Calculated properties

Within RPBE, a single Co adatom on the Co_0.75Zn_0.25 surface alloy on Co(0001) (alloyed in the top layer only) (remark: the added element's arrangement is assumed) is found to have a distance to the nearest Co atom (at the easiest hop's saddle) of 2.16 Å, a height above the clean surface's outermost atom (at the easiest hop's saddle) of 1.48 Å, a Bader charge (at the easiest hop's saddle) of 0.09 e and a magnitude of its Hirshfeld spin moment (at the easiest hop's saddle) of 2.12 μB.
Within PBEsol, a single adatom of Ru on the Cu(111) substrate capped with one pseudomorphic Co layer (remark: the added element's arrangement is assumed) is found to have a distance to the nearest Co atom (at its lowest site) of 2.29 Å, a height above the clean surface's outermost atom (at its lowest site) of 1.61 Å, a Bader charge (at its lowest site) of -0.08 e, a magnitude of its Hirshfeld spin moment (at its lowest site) of 1.85 μB and an energy in the hcp hollow less that in the fcc hollow of -0.058 eV.